We ran HSE06 on an O vacancy with 2 N in place of 2 O beside it near the interface of amorphous HfO2 on amorphous InGaZn4O7 (0.2 Å into the a-HfO2 from interface 1) (remark: one site in one model; the glass itself may hold the carrier; the defect moves or rebonds away from this site; this method missed its lab check) and found that its Et − Ev (+4/+1), a-InGaZn4O7 is 2.43 eV.
When scandium monosilicide (ScSi) (space group Cmcm) (off-stoichiometric, +0.2 at.% Si) is calculated with PBEsol + transition-state theory with r²SCAN vibrations (remark: the same calculation in r2SCAN missed its lab check on diffusion in compounds; a lower path may exist), the activation energy for net-transport (non-tracer) diffusion of whole formula units along the c axis at 300 °C is 3.20 eV, the common logarithm of the c-axis net-transport diffusivity (not the tracer value) of whole formula units in cm²/s at 100 °C is -44.9, the common logarithm of the c-axis net-transport diffusivity (not the tracer value) of whole formula units in cm²/s at 300 °C is -29.9 and the common logarithm of the c-axis net-transport diffusivity (not the tracer value) of whole formula units in cm²/s at 400 °C is -25.7.
We ran TASK on r²SCAN geometries on Sb-substituted beta-Ga2O3 (C2/m, Ga-site fraction 1.67%, dopant concentration 6.3×10²⁰ cm⁻³) (r2SCAN cell dimensions of the dopant-free crystal, periodic neutral dopants on 6-coordinate sites with O ligands, local point group m, spin-orbit effects excluded) (remark: not checked against measurements; another form is close in energy, and other methods may prefer it; one dopant per cell can't show mixed charge states) and found that its ratio of free-carrier concentration in the host bands to dopant concentration is 0.00.
When the WOCl4 + CH3OH → WO(CH3O)Cl3 + HCl TS (protolysis, gas phase) (on the singlet potential energy surface) is calculated with ωB97X-D3(BJ), the absolute frequency of the imaginary mode is 871 cm-1 and the Hirshfeld group charge Q of the atoms originating from the first reactant is -0.12 e.